According to r2SCAN, Mg2Ag3Ga (space group No. 65) has an Ag 4d PDOS per atom integrated over occupied states of 9.8, a band center ε_4d − E_F of occupied Ag states of -5.54 eV, a Ga 4s PDOS per atom integrated over occupied states of 1.5, a band center ε_4s − E_F of occupied Ga states of -6.42 eV, a Ga 4p PDOS per atom integrated over occupied states of 3.0 and a band center ε_4p − E_F of occupied Ga states of -3.17 eV.